Computed values

We ran MACE-MPA-0 (machine-learned potential) on Al3 As8 V3 (P-6) and found that its elastic stiffness constant C<sub>11</sub> is 10.91 GPa, its elastic stiffness constant C<sub>12</sub> is 77.64 GPa, its elastic stiffness constant C<sub>13</sub> is 30.47 GPa, its elastic stiffness constant C<sub>33</sub> is 55.50 GPa and its elastic stiffness constant C<sub>44</sub> is 11.03 GPa.

We ran DFT-PBE on Ge1 Ni2 Pt2 Si3 (P4mm) and found that its lowest Γ-point phonon frequency excluding acoustic modes (imaginary reported as negative) is 76.45 cm-1.

When rock-salt CaSe (Fm-3m) is calculated with DFT-PBEsol, the mean atomic volume is 25.4 Å^3/atom.

When WC-type NbN is calculated with CHGNet 0.3.0 (machine-learned potential), the lowest Γ-point phonon frequency excluding acoustic modes (imaginary reported as negative) is 433.4 cm-1.

We ran DFT-r2SCAN on rhombohedral KNbO3 (R3m) and found that its isotropic shear modulus μ (Hill approximation) is 45.32 GPa, its Hill Young's modulus E<sub>H</sub> is 121.3 GPa, its elastic stiffness constant C<sub>11</sub> is 235.3 GPa, its elastic stiffness constant C<sub>12</sub> is 87.76 GPa and its elastic stiffness constant C<sub>13</sub> is 62.01 GPa.

When a 2D sheet of I6 Pb1 Sn1 (strained +1.2% along both in-plane axes) is calculated with GLLB-SC, the electron effective mass is 1.54 m_0.

When La2 O6 Sc1 Ti1 (P4/mmm) (at 1.5 GPa) is calculated with DFT-r2SCAN (remark: doubtful), the largest atomic spin magnetic moment is 0.529 Bohr magnetons.

We ran DFT-r2SCAN on C5 Hf2 Nb2 Ta1 (C2/m) (+1.12% [100]/[010] shear strain) and found that its average nearest-neighbor distance ⟨d<sub>NN</sub>⟩ is 2.245 Å, its d<sub>min</sub>(Ta–first shell) is 2.229 Å and its longest Ta bond length in the first coordination shell is 2.251 Å.

We ran rVV10+U on Sr2PbMnO6 (P-3m1) (remark: not the ground state) and found that its electron effective mass is 0.47 m_0.

When zinc-blende AlP (F-43m) (in the GaP lattice) is calculated with SevenNet-0 (machine-learned potential), the isotropic shear modulus μ (Hill approximation) is 30.99 GPa, the Hill Young's modulus E<sub>H</sub> is 82.95 GPa, the elastic stiffness constant C<sub>11</sub> is 114.0 GPa, the elastic stiffness constant C<sub>12</sub> is 71.11 GPa, the elastic stiffness constant C<sub>44</sub> is 39.65 GPa and the Poisson's ratio (Voigt–Reuss–Hill average) is 0.338.

When Co1 Mn1 Ni2 (Pmmm) (under uniaxial strain of -0.5% in the [001] direction) is calculated with PW91, the N(E) within ~0.4 eV of E<sub>F</sub> is 1.189 states/eV per atom and the largest atomic spin magnetic moment is 2.859 Bohr magnetons.

When Mo1 Nb1 Si4 (Cmme) is calculated with DFT-r2SCAN, the mean atomic volume is 14.0 Å^3/atom.

We ran SevenNet-l3i5 (machine-learned potential) on ZrSi2CGe2 (Imm2) and found that its E<sub>f</sub> is -0.02 eV atom⁻¹.

As measured, O3 Sc1 Y1 (phase not stated) has a band gap of 5.8 eV (film, co-sputtered on Ge). When O3 Sc1 Y1 (R3c) is calculated with DFT-HSE06, the computed bandgap is 6.26 eV.

When Co4 Cu1 Ni3 (Pmmm) (under uniaxial strain of -1.5% in the [010] direction) is calculated with PET-OMat-S (machine-learned potential), the E<sub>strain</sub> is 1.228 meV atom⁻¹ and the longitudinal stress in uniaxial tension (+) or compression (−) is -2.361 GPa.

When a sheet of GeInSbTe4 (on the lattice of GeBiSbTe4) is calculated with DFT-PBEsol (remark: doubtful: the gap is so narrow that the bands may be crossed or inverted), the computed bandgap is 0.14 eV.